{"compound": "triclinic Ga2S4Zn", "space_group": "P1, No. 1", "method": "DFT-r2SCAN", "remark": "doubtful: it includes the strain energy of another functional's geometry", "energy relative to the ordered I-4 structure [meV atom⁻¹]": 20.39}